Calculated properties

## LuNi (Cmcm)
r2SCAN meta-GGA results
current spin polarization P (majority minus minority): 0.00 %
lowest plasma frequency ω$_{p}$ along any direction: 3.60 eV
largest plasma energy ħω_p along any direction: 5.58 eV
electron mean free path–resistivity product λρ_0: 11.6 10⁻¹⁶ Ω m²
ρ$_{0λ}$ along the optimal transport axis: 8.2 10⁻¹⁶ Ω m²
highest ρλ among the transport axes: 20.2 10⁻¹⁶ Ω m²

## HfZrNi$_{2}$ (Pmma, No. 51)
r2SCAN meta-GGA results
current spin polarization P (majority minus minority): 0.00 %
lowest plasma frequency ω$_{p}$ along any direction: 3.29 eV
largest plasma energy ħω_p along any direction: 4.17 eV
electron mean free path–resistivity product λρ_0: 16.0 10⁻¹⁶ Ω m²
ρ$_{0λ}$ along the optimal transport axis: 12.2 10⁻¹⁶ Ω m²
highest ρλ among the transport axes: 19.9 10⁻¹⁶ Ω m²

## CsCl-type IrAl
r2SCAN meta-GGA results
current spin polarization P (majority minus minority): 0.00 %
lowest plasma frequency ω$_{p}$ along any direction: 4.38 eV
largest plasma energy ħω_p along any direction: 4.38 eV
electron mean free path–resistivity product λρ_0: 23.9 10⁻¹⁶ Ω m²
ρ$_{0λ}$ along the optimal transport axis: 23.9 10⁻¹⁶ Ω m²
highest ρλ among the transport axes: 23.9 10⁻¹⁶ Ω m²

## B2 MnNi (Pm$\bar{3}$m, No. 221)
r2SCAN meta-GGA results
current spin polarization P (majority minus minority): 80 %
lowest plasma frequency ω$_{p}$ along any direction: 6.35 eV
largest plasma energy ħω_p along any direction: 6.35 eV
electron mean free path–resistivity product λρ_0: 9.9 10⁻¹⁶ Ω m²
ρ$_{0λ}$ along the optimal transport axis: 9.9 10⁻¹⁶ Ω m²
highest ρλ among the transport axes: 9.9 10⁻¹⁶ Ω m²

## TiVAl$_{2}$ (I4/mmm, No. 139)
r2SCAN meta-GGA results
current spin polarization P (majority minus minority): 6 %
lowest plasma frequency ω$_{p}$ along any direction: 3.71 eV
largest plasma energy ħω_p along any direction: 3.84 eV
electron mean free path–resistivity product λρ_0: 16.0 10⁻¹⁶ Ω m²
ρ$_{0λ}$ along the optimal transport axis: 15.5 10⁻¹⁶ Ω m²
highest ρλ among the transport axes: 16.3 10⁻¹⁶ Ω m²

## Ni5Ge (Cmme)
r2SCAN meta-GGA results
current spin polarization P (majority minus minority): 0.00 %
lowest plasma frequency ω$_{p}$ along any direction: 1.98 eV
largest plasma energy ħω_p along any direction: 2.97 eV
electron mean free path–resistivity product λρ_0: 14.5 10⁻¹⁶ Ω m²
ρ$_{0λ}$ along the optimal transport axis: 11.2 10⁻¹⁶ Ω m²
highest ρλ among the transport axes: 24.3 10⁻¹⁶ Ω m²

## Ta$_{2}$MnAl$_{3}$ (P6$_{3}$/mmc, No. 194)
r2SCAN meta-GGA results
current spin polarization P (majority minus minority): 0.00 %
lowest plasma frequency ω$_{p}$ along any direction: 2.04 eV
largest plasma energy ħω_p along any direction: 2.57 eV
electron mean free path–resistivity product λρ_0: 26.8 10⁻¹⁶ Ω m²
ρ$_{0λ}$ along the optimal transport axis: 20.9 10⁻¹⁶ Ω m²
highest ρλ among the transport axes: 31.1 10⁻¹⁶ Ω m²

## Fe$_{5}$Co$_{3}$ (Im$\bar{3}$m, No. 229)
r2SCAN meta-GGA results
current spin polarization P (majority minus minority): 95 %
lowest plasma frequency ω$_{p}$ along any direction: 6.13 eV
largest plasma energy ħω_p along any direction: 6.13 eV
electron mean free path–resistivity product λρ_0: 13.6 10⁻¹⁶ Ω m²
ρ$_{0λ}$ along the optimal transport axis: 13.6 10⁻¹⁶ Ω m²
highest ρλ among the transport axes: 13.6 10⁻¹⁶ Ω m²

## Ni$_{2}$ZrSi (P6$_{3}$/mmc, No. 194)
r2SCAN meta-GGA results
current spin polarization P (majority minus minority): 18 %
lowest plasma frequency ω$_{p}$ along any direction: 2.06 eV
largest plasma energy ħω_p along any direction: 4.02 eV
electron mean free path–resistivity product λρ_0: 16.0 10⁻¹⁶ Ω m²
ρ$_{0λ}$ along the optimal transport axis: 13.1 10⁻¹⁶ Ω m²
highest ρλ among the transport axes: 29.3 10⁻¹⁶ Ω m²

## LaNi$_{2}$Ir$_{3}$ (Cm, No. 8)
r2SCAN meta-GGA results
current spin polarization P (majority minus minority): 1 %
lowest plasma frequency ω$_{p}$ along any direction: 2.68 eV
largest plasma energy ħω_p along any direction: 3.47 eV
electron mean free path–resistivity product λρ_0: 14.4 10⁻¹⁶ Ω m²
ρ$_{0λ}$ along the optimal transport axis: 11.0 10⁻¹⁶ Ω m²
highest ρλ among the transport axes: 18.7 10⁻¹⁶ Ω m²

## B2 NiAl (Pm-3m)
r2SCAN meta-GGA results
current spin polarization P (majority minus minority): 0.00 %
lowest plasma frequency ω$_{p}$ along any direction: 7.35 eV
largest plasma energy ħω_p along any direction: 7.35 eV
electron mean free path–resistivity product λρ_0: 7.3 10⁻¹⁶ Ω m²
ρ$_{0λ}$ along the optimal transport axis: 7.3 10⁻¹⁶ Ω m²
highest ρλ among the transport axes: 7.3 10⁻¹⁶ Ω m²